* Al1 Mo3 (#223), carbon interstitial, most stable site, C next to 4 Mo and 2 Al: r²SCAN nearest C–Mo separation 1.88 Å, nearest C–Al separation 2.27 Å, separation of the carbon atom from the closest ideal C-neighboring molybdenum lattice site 1.52 Å